Simulation summary

Crystal	Case	Functional	Remark	Result
gas-phase dissociative electron attachment e⁻ + ZnH(OiPr) → Zn(OiPr) + H⁻	-	ωB97M-V//ωB97X-D3(BJ)	not checked against measurements	thermodynamic threshold (T = 0 K) 2.71 eV
heavily nitrogen-doped 3C-SiC (F-43m, doping concentration 1.5×10²¹ cm⁻³, 3.12% C-site substitution)	periodic array of neutral dopants, at the undoped r2SCAN lattice, no spin-orbit coupling	TASK on r2SCAN geometries	not checked against measurements	Fermi energy measured from the bottom of the conduction band 0.672 eV
amorphous SiO2 surface model (OH coverage = 4.1 nm⁻²)	band of the bend of OH bonded to Si (mixed with the Si-O stretch of OH bonded to Si; motion of the slab's own bonds; the lower in wavenumber of 2 such; one mode per cell) at the reacting site before the step O-H* + SiPh(OMe)3 → O-SiPh(OMe)2* + MeOH, 1.5 nm² cell	PBEsol	not checked against measurements; one small patch, and a learned potential made the glass; less sure, as it couples to atoms that were held; rough, from few k-points	total in-plane IR intensity per cell (both components added) 380 km/mol
F_O in amorphous In-Zn oxide (In:Zn = 2:1)	Fermi level at the conduction band minimum, against ½F2 and ½O2	DD-PBE0	a learned potential made the glass; not checked against measurements; only 8 of 16 sites gave a value; the sites that gave a value needn't be typical; some sites trap no further electrons; some of its traps are shallow in r2SCAN, and may ionise in a larger cell	σ(E_f) over sites, q = -1 0.59 eV
N adatom on the Rh(111) surface with an initial NH areal density of 6.0 nm⁻²	1.01 nm² cell	optB88-vdW//rev-vdW-DF2	the same calculation in rev-vdW-DF2 missed its lab check on clean surfaces; the layer rearranges into a higher form than its reference, and a lower one may exist	E_form using NH3 gas and H2 gas as references 0.93 eV; adsorption energy difference from the bare surface (positive if weaker) 0.57 eV
P in place of one Cu atom 4.1 Å below the Cu(111) surface	-	RPBE on rescaled rev-vdW-DF2 geometries	the same calculation in rev-vdW-DF2 missed its lab check on pure metals	E_subst for P replacing Cu, with μ(P) = E(PH3, gas) − (3/2)E(H2, gas) and μ(Cu) = E(solid Cu) per atom 0.33 eV
the gas-phase dissociative ionization e⁻ + InMe3(NCMe) → InMe2(NCMe) + CH3⁺ + 2 e⁻	NCMe: acetonitrile	r2SCAN-D4//ωB97X-D3(BJ)	not checked against measurements	thermodynamic threshold (T = 0 K) 12.66 eV
clean Mo(110)	F atom (bonded to C; one of 3 alike) of intact adsorbed hexafluorobutadiene, coverage 0.89 per nm²	r2SCAN ΔSCF on r2SCAN+rVV10 geometries	its lab check passed, but had no case like this; at best metastable, as a reacted form is lower	F 1s core-level binding energy relative to E_F (calibrated against one experimental peak) 686.01 eV
gaseous TaF5(AsH3)⁺	doublet, in loosely held pieces, cation of: (arsine)pentafluorotantalum	ωB97X-D3(BJ)	-	Hirshfeld charge of the tantalum atom 1.09 e; lowest Hirshfeld partial charge on any F atom -0.22 e; max. Hirshfeld charge on one F atom -0.17 e; Ta Hirshfeld spin population 0.01; minimum stockholder (Hirshfeld) spin population at an individual F atom 0.00; maximum Hirshfeld spin population on a single F atom 0.07
gas-phase dissociative electron attachment e⁻ + AlH(NHMe) → AlH + NHMe⁻	-	ωB97M-V//ωB97X-D3(BJ)	not checked against measurements	thermodynamic threshold (T = 0 K) 2.20 eV
*COOH → *CO2 + *H on C54-TiSi2(111) (Si-terminated)	-	optB88-vdW//rev-vdW-DF2	the same calculation in rev-vdW-DF2 missed its lab check	barrier height from the adsorbed reactant to the transition state 0.84 eV
HCO* dissociation to CH* + O* on Ni-terminated δ-Ni2Si(100) (cell axes ordered b < a < c)	-	rev-vdW-DF2	-	d_TS(C-O), breaking bond 1.80 Å; modulus of the imaginary harmonic frequency of the transition structure on a rigid slab 421 cm^-1; net Bader charge of the adsorbate at the transition state -1.57 e; ZPE(TS) − ZPE(reactant state) -0.06 eV